First-principles data

Formula & Symmetry & Case & Theory & Remark & Result \\
\hline
complex between the products WO2Cl and HCl of the gas-phase WO2Cl2 + H abstraction reaction & - & doublet state & PBE0-D3(BJ)//ωB97X-D3(BJ) & not checked against measurements; strong spin-orbit coupling is left out & enthalpy at 298 K relative to the separated reactants -12.5 kJ/mol \\
Si2Ti & Cmcm & F trapped at a vacancy of Si, energetically most favorable Si site & r2SCAN+rVV10 on rescaled r2SCAN geometries & not checked against measurements & log10 of the vacancies per host atom needed to trap half of the F (100 °C) -33.5; log10 of the vacancies per host atom needed to trap half of the F (400 °C) -18.8; log10 of the vacancies per host atom needed to trap half of the F (800 °C) -12.0 \\